First-principles data

* ordered MoS₁.₅Se₀.₅ (C2/m): PBE+D3(BJ) mean spacing of the layers 6.146 Å
* YScTa₂O₈ (P2): mBJ theoretical band gap 5.31 eV
* PtAgCuIn (Pmmm), Zn_Pt, dopant: Zn, 25%: DFT-LDA (remark: doubtful: the k-mesh, or the interpolation on it, may be too coarse) density of states within about 0.4 eV of the Fermi level 0.333 states/eV per atom
* BaFe2Se3 (Pnma), (001) surface, 8.9 Å film: GGA-PBEsol (remark: not the ground state) net magnetic moment 0.58 μB per atom